crystal & case & functional & remark & result \\
\hline
α-cristobalite SiO$_{2}$(101) slab bearing 4.9 single silanols (≡Si-OH) per square nanometer of surface & band of the C-C stretch of CH bonded to two C and Hf (mixed with the bend of CH bonded to two C and Hf; C-C stretch of CH3 bonded to C; the highest in wavenumber of 3 such; 2 modes per cell) at the reacting site after the step O-H* + Hf(MeCp)2Me(OMe) → O-Hf(MeCp)2Me* + MeOH, 1.6 nm² supercell & r2SCAN+rVV10 & such values missed their lab check in r2SCAN+rVV10; the product may have lower forms & harmonic wavenumber of the band's lowest mode 1518 cm-1; harmonic wavenumber of the band's highest mode 1522 cm-1 \\
clean (111) surface of iridium & band of the antisymmetric Si-C stretch of CH3 bonded to Si (mixed with the rock of CH3 bonded to Si; 2 modes per cell) at the reacting site before the step SiMe3* → SiMe2* + Me* (earlier: SiMe3(NMe2) dissociates at its bond to NMe2), 1.0 nm² supercell & r2SCAN+rVV10 & such values missed their lab check in r2SCAN+rVV10 & harmonic wavenumber of the band's lowest mode 656 cm-1; harmonic wavenumber of the band's highest mode 676 cm-1 \\
(0001)-oriented β-Si$_{3}$N$_{4}$ with 6.0 NH$_{2}$ and 6.0 NH surface species per nm² & band of the Si-N stretch of NH2 bonded to Si (mixed with the motion of the slab's own bonds; 6 modes per cell) at the reacting site after the step N-H* + MoF6 → N-MoF5* + HF, 1.5 nm² supercell & r2SCAN+rVV10 & such values missed their lab check in r2SCAN+rVV10; other bonds also changed, which the equation doesn't show; the product may have lower forms & harmonic wavenumber of the band's lowest mode 850 cm-1; harmonic wavenumber of the band's highest mode 896 cm-1; harmonic wavenumber (as seen by a field normal to the surface) 878 cm-1; harmonic wavenumber (as seen by a field parallel to the surface) 868 cm-1 \\
H/Si(100)-(2×1) at 1 ML coverage (one H on each dimerized Si) & band of the symmetric C-H stretch of CH2 bonded to C and N (3 modes per cell) at the reacting site after the step Si-H* + Hf(NEt2)4 → Si-Hf(NEt2)3* + HNEt2, 1.2 nm² supercell & r2SCAN+rVV10 & the product may have lower forms & harmonic wavenumber of the band's lowest mode 2921 cm-1; harmonic wavenumber of the band's highest mode 2932 cm-1 \\
clean (0001) surface of ruthenium & band of the C-H stretch of CH3 bonded to N (the lower in wavenumber of 2 such; 2 modes per cell) at the reacting site before the step SiMe3* → SiMe2* + Me* (earlier: SiMe3(NMe2) dissociates at its bond to NMe2), 1.0 nm² supercell & r2SCAN+rVV10 & such values missed their lab check in r2SCAN+rVV10 & harmonic wavenumber of the band's lowest mode 2813 cm-1; harmonic wavenumber of the band's highest mode 2819 cm-1 \\